First-principles data

Si3Ge2Sn [No. 119], uniaxial strain ∥ [001]: -3.6%, transverse dimensions constant; hybrid DFT (HSE06); calculated band gap 0.58 eV
Hg2Zn2TeS3 [No. 8]; TPSSh; calculated band gap 0.28 eV
GeSi7 [No. 8]; GFN1-xTB (tight binding); calculated band gap 0.42 eV
indium aluminum antimonide InAl3Sb4 [No. 215]; WC; calculated band gap 0.79 eV
calcium gold antimonide Ca2AuSb [No. 225], keeping the Sr2AuSb lattice; MS0; calculated band gap 0.27 eV
Pb4HgS3Se2 [No. 107]; hybrid DFT (HSE06); calculated band gap 0.00 eV
RuPt2CuAl2 intermetallic [No. 115]; optB86b-vdW; calculated band gap 0.00 eV
cobalt germanide Co3Ge2 [No. 166]; hybrid DFT (HSE06) (remark: doubtful: it relaxed to a cell whose proportions differ from the given one's by over 8%); calculated band gap 0.00 eV
magnesium zinc oxide Mg5ZnO6 [No. 123], (001) in-plane biaxial strain of +3%; hybrid DFT (HSE06); calculated band gap 4.64 eV
GeSnSe2 [P4/mmm]; hybrid DFT (HSE06); calculated band gap 0.00 eV
Cd8SeTe7 [No. 115]; evGW0@PBEsol; calculated band gap 1.15 eV
chalcopyrite silver indium sulfide [No. 122]; B3LYP; calculated band gap 1.70 eV [measured: band gap = 1.87 eV (chalcopyrite, 300 K)]
PbZn4SSe4 [No. 160], keeping the CdZn4SSe4 lattice; GW (G₀W₀@PBE); calculated band gap 1.18 eV
GeS2 [P3121]; B1WC; calculated band gap 3.01 eV [measured: GeS2 (amorphous): optical gap = 3.15 eV]
Li2Te [P4/nmm]; DFT (r2SCAN); calculated band gap 2.54 eV
MgNiTh2N4 [Pmm2], +1.5% shear strain between [001] and [100]; DFT-PBEsol; calculated band gap 0.00 eV